Computed values

1T-NbS2, substitutional tantalum on the niobium site (Ta_Nb), 1 in 9 by DFT (r2SCAN) -> density of states within about 0.4 eV of the Fermi level 0.489 states/eV per atom
AlNbO4(010) slab (C2/c), 10.1 Å film by DFT (PBEsol) -> ionization potential 6.97 eV
Pd2Ni, (001) slab, about 12 Å thick ({110} on the underlying cubic axes), with Cu for the outermost Pd by DFT (PBEsol) -> mean distance to the nearest neighbour 2.528 Å, height between the outermost atoms 10.39 Å, distance from a replaced site to the nearest atom of the rest of the film 2.447 Å
SrBi2ZrO6 (R3), neutral bismuth-on-strontium antisite defect (Bi_Sr), 40-atom cell by DFT (r2SCAN) -> net spin moment of the cell 1 μB, largest spin moment on one atom 0.189 μB
L12 CrPt3 (Pm-3m), Sn substituting for Cr, 1 in 8 by hybrid DFT (HSE06) -> density of states within about 0.4 eV of the Fermi level 0.723 states/eV per atom, spin polarisation near the Fermi level 30.42 %, largest spin moment on one atom 3.532 μB
Ba3BiO (R-3m), substitutional antimony on the bismuth site (Sb_Bi), 1 in 7 by hybrid DFT (HSE06) -> density of states within about 0.4 eV of the Fermi level 0.484 states/eV per atom
RuRhCo (I4mm) by BEEF-vdW (remark: doubtful: it includes the strain energy of another functional's geometry) -> formation energy 0.14 eV/atom
Ga7AlP4As4 (P3m1), substitutional silicon on the arsenic site (Si_As) (site 4 of 4), 1 in 12 by hybrid DFT (HSE06) (remark: doubtful: it includes the strain energy of another functional's geometry) -> substitution energy 1.86 eV